Calculated properties

We ran PBEsol on the band of the Si-H stretch of SiH bonded to three Si (one mode per cell) at the reacting site after the step SiH2* → SiH* + H* (bridging neighbouring atoms of two dimers in one row (Si and Ge)) on otherwise clean Si(001)-2×1 (2.4 nm² cell) (remark: the product may have lower forms) and found that its harmonic frequency ω is 2091 1/cm.

We ran RPBE at r2SCAN's lattice on interstitial F next to interstitial O in zinc-blende SiGe (F-43m) (an ordered alloy, charge -1, Cs symmetry, local vibrational mode: the 2nd highest of 7 found about its light atoms) (remark: the defect has a further local mode, which wasn't calculated) and found that its harmonic vibrational frequency (64-site supercell, single k-point) is 520 1/cm.